B3LYP-D4/C-PCM gives the aqueous-phase reaction of H2O with GeH2(GeH3)-GeH3 (Ge cluster model) that breaks the Ge-Ge bond (direct path (no adduct), 1 extra explicit water, pure water) (remark: this method missed its lab check; a lower path may exist; ωB97M-V's barriers for Ge and SiGe are far above those from measured etch rates) a Gibbs free energy at 25 °C of the upper point relative to the lower point (points taken from the ωB97M-V barrier) of 195.0 kJ/mol.

B3LYP-D4/C-PCM predicts that the oxidative attack of aqueous H2O2, together with NH3, on the Si–Ge bond of the SiGe model cluster SiH(OH)2-GeH3 (multi-step oxidation pathway, 3 extra explicit waters, 1 mol L⁻¹ pre-associated etchant) (remark: this method missed its lab check; ωB97M-V's barriers for Ge and SiGe are far above those from measured etch rates) has a Gibbs free energy at 25 °C of the upper point relative to the lower point (points taken from the ωB97M-V barrier) of 42.9 kJ/mol.

B3LYP-D4/C-PCM gives HF attack on an AlCl2(H2O)-AsH2 cluster representing AlAs with Al–As bond rupture in aqueous medium (3 extra explicit H2O, [etchant] = 1 M, direct route, no adduct) (remark: this method missed its lab check; the metal has fewer neighbors than in many solids, so may react far more easily than its film; the metal may hold too few waters; ωB97M-V's barriers on metals are below measured ones) a Gibbs free energy at 25 °C of the upper point relative to the lower point (points taken from the ωB97M-V barrier) of 51.5 kJ/mol.

B3LYP-D4/C-PCM predicts that H3PO4 attack on a SiF3-OSiF3 cluster representing SiO2 with Si–O bond rupture in aqueous medium (3 additional explicit water molecules, 1 M etchant, associative mechanism) (remark: this method missed its lab check) has a Gibbs free energy at 25 °C of the upper point relative to the lower point (points taken from the ωB97M-V barrier) of 39.5 kJ/mol.

B3LYP-D4/C-PCM predicts that the aqueous cleavage of the Ti-N bond of TiF3-NHTi(OH)3 (a cluster model of the oxidised surface of a nitride of Ti) by water (3 further explicit waters, in pure water, hydrolysis) (remark: this method missed its lab check; the metal has fewer neighbors than in many solids, so may react far more easily than its film; the metal may hold too few waters; ωB97M-V's barriers on metals are below measured ones; forms with a further bridge, which can be much lower, were left out) has a Gibbs free energy at 25 °C of the upper point relative to the lower point (points taken from the ωB97M-V barrier) of 33.2 kJ/mol.

B3LYP-D4/C-PCM predicts that aqueous-phase scission of the germanium–silicon bond in GeH2(SiH3)-SiH3 (a molecular model for SiGe) by the F⁻ ion (no further explicit waters, etchant at 1 mol/L, direct path with no adduct) (remark: this method missed its lab check; rough, as its top isn't a saddle; with so few waters the barrier may be far off; ωB97M-V's barriers for Ge and SiGe are far above those from measured etch rates) has a Gibbs free energy at 25 °C of the upper point relative to the lower point (points taken from the ωB97M-V barrier) of 116.6 kJ/mol.

B3LYP-D4/C-PCM predicts that the aqueous cleavage of the Si-Si bond of Si(OH)-Si at a corner of a ten-atom cage cut from silicon and capped with H, as on a (111) face (a cluster model of silicon) by acid hydrolysis with H3O⁺ (3 extra explicit H2O, [etchant] = 1 M, direct route, no adduct) (remark: this method missed its lab check; probably too high, as the hydronium must stay beside the bond) has a Gibbs free energy at 25 °C of the upper point relative to the lower point (points taken from the ωB97M-V barrier) of 166.2 kJ/mol.

B3LYP-D4/C-PCM gives the aqueous-phase scission of the Si-C linkage by HF in the Si(CH3)(OH)2-CH3 cluster representing a low-κ SiCOH dielectric (dissociative route in 1 M etchant with 3 extra explicit solvent waters) (remark: this method missed its lab check) a Gibbs free energy at 25 °C of the upper point relative to the lower point (points taken from the ωB97M-V barrier) of 161.6 kJ/mol.

B3LYP-D4/C-PCM gives the cleavage of the Si–O bond by aqueous OH⁻ in the Si(OSiH3)F2-OSiH3 cluster model of SiO2 (6 additional explicit water molecules, 1 M etchant, associative mechanism) (remark: this method missed its lab check) a Gibbs free energy at 25 °C of the upper point relative to the lower point (points taken from the ωB97M-V barrier) of 70.5 kJ/mol.

B3LYP-D4/C-PCM gives the Si–O bond-breaking reaction of the HF2⁻ anion with the silylated oxide or low-κ film model cluster SiH(CH3)2-OSiH3 in water (3 additional explicit water molecules, 1 M etchant, associative mechanism) (remark: this method missed its lab check) a Gibbs free energy at 25 °C of the upper point relative to the lower point (points taken from the ωB97M-V barrier) of 82.6 kJ/mol.

B3LYP-D4/C-PCM gives H3PO4 attack on a Zr(OH)3-OZr(OH)3 cluster representing ZrO2 with Zr–O bond rupture in aqueous medium (etchant at 1 mol/L, no additional explicit waters, path with prior binding of the new group to the metal) (remark: this method missed its lab check; the metal has fewer neighbors than in many solids, so may react far more easily than its film; the metal may hold too few waters; ωB97M-V's barriers on metals are below measured ones; forms with a further bridge, which can be much lower, were left out) a Gibbs free energy at 25 °C of the upper point relative to the lower point (points taken from the ωB97M-V barrier) of 44.2 kJ/mol.

B3LYP-D4/C-PCM predicts that Si–N bond hydrolysis of the Si₃N₄ cluster model Si(NH2)3–N(SiH3)2 in water, assisted by CH₃COOH (3 additional explicit water molecules, 1 M etchant, associative mechanism) (remark: this method missed its lab check; probably overstates the barrier, as another protonated group would leave first; ωB97M-V's Si-N barriers are far below those from measured etch rates) has a Gibbs free energy at 25 °C of the upper point relative to the lower point (points taken from the ωB97M-V barrier) of 67.6 kJ/mol.

B3LYP-D4/C-PCM predicts that the aqueous cleavage of the Ge-O bond of Ge(OH)3-OSiH3 (a cluster model of SiGe's oxide) by water (2 further explicit waters, in pure water, associative path) (remark: this method missed its lab check) has a Gibbs free energy at 25 °C of the upper point relative to the lower point (points taken from the ωB97M-V barrier) of 59.8 kJ/mol.

B3LYP-D4/C-PCM predicts that the breaking of the Ti-O bond in a cluster model of TiO2, Ti(OH)F2-OTi(OH)3, by aqueous H2O2 along a pathway that preserves the latter's O-O bond (1 M etchant, 3 more waters treated explicitly, bond from the metal to the incoming group forms first) (remark: this method missed its lab check; the metal has fewer neighbors than in many solids, so may react far more easily than its film; the metal may hold too few waters; ωB97M-V's barriers on metals are below measured ones; forms with a further bridge, which can be much lower, were left out) has a Gibbs free energy at 25 °C of the upper point relative to the lower point (points taken from the ωB97M-V barrier) of 44.5 kJ/mol.

B3LYP-D4/C-PCM predicts that the aqueous cleavage of the Si-N bond of SiF3-N(CH3)2 (a cluster model of SiCN) by HF2⁻ (3 further explicit waters, etchant at 1 mol/L, associative path) (remark: this method missed its lab check; ωB97M-V's Si-N barriers are far below those from measured etch rates) has a Gibbs free energy at 25 °C of the upper point relative to the lower point (points taken from the ωB97M-V barrier) of 65.6 kJ/mol.

B3LYP-D4/C-PCM predicts that H3PO4 attack on a TaO(OH)2-OTaO(OH)2 cluster representing Ta2O5 with Ta–O bond rupture in aqueous medium (1 M etchant, 2 more waters treated explicitly, bond from the metal to the incoming group forms first) (remark: this method missed its lab check; a lower path may exist; the metal has fewer neighbors than in many solids, so may react far more easily than its film; the metal may hold too few waters; ωB97M-V's barriers on metals are below measured ones; forms with a further bridge, which can be much lower, were left out) has a Gibbs free energy at 25 °C of the upper point relative to the lower point (points taken from the ωB97M-V barrier) of 67.2 kJ/mol.